CoIr5 [Amm2] by r²SCAN => electron occupation of the 3d subshell per cobalt atom 7.6, mean energy of the filled cobalt 3d states measured from the Fermi level -2.95 eV, electron occupation of the 5d subshell per iridium atom 7.9, mean energy of the filled iridium 5d states measured from the Fermi level -4.04 eV
NbWMo [I4mm, #107] by r²SCAN => average net Bader charge per Nb atom 0.68 e, average net Bader charge per W atom -0.44 e, average net Bader charge per Mo atom -0.24 e
K6CdF12 [R-3] by r²SCAN => average volume per atom 19.2 A^3/atom
Nb6PtAg [Pm-3] by r²SCAN => DOS at the Fermi level 1.15 per eV per atom
Cu3O2 [R-3m, #166] by HSE => largest absolute integrated magnetization in any Cu atomic sphere 0.31 μB
Ir2VGa [P4/mmm] by r²SCAN + spin-orbit coupling => magnetocrystalline anisotropy K 0.45 MJ/m³, magnetic anisotropy ΔE 0.15 meV per magnetic atom
Sr2PdH6 [I4/mmm] by r²SCAN => E_f -0.57 eV per atom
K2Na2OsO6 [C2/m, #12] by r²SCAN => average volume per atom 15.1 A^3/atom
RbP7 [Pbcm, #57] by r²SCAN+rVV10 => minimum P–P interatomic distance 2.14 Å, nearest-neighbour Rb–P distance 3.51 Å
Mg3ZnAl12 [P4/mmm] by r²SCAN => R(450 nm) 89 %, R(550 nm) 88 %, R(633 nm) 85 %, R(650 nm) 83 %
Hf2RuAl3 [R-3m, #166] by r²SCAN => bandwidth of hyperbolic dispersion 0.00 eV, average interband contribution to Im(ε) in the 800–2500 nm range 43
Rb4CaNp3O12 [Im-3m, #229] by r²SCAN+U => E_f -2.84 eV per atom
Rb2Ga2O(OH)6 [Aea2, #41] by HSE => calculated minimum vertical gap between the valence and conduction bands 5.72 eV, calculated E_g (with SOC) 5.68 eV
Hf5ZrAl3 [P6_3/mcm, #193] by r²SCAN => average interband contribution to Im(ε) in the 800–2500 nm range 24
Ba(BF4)F [Amm2] by r²SCAN => splitting of the top two valence bands 0.00 eV
RbTl2F3 [Pmc21] by r²SCAN+rVV10 => E_f -2.19 eV per atom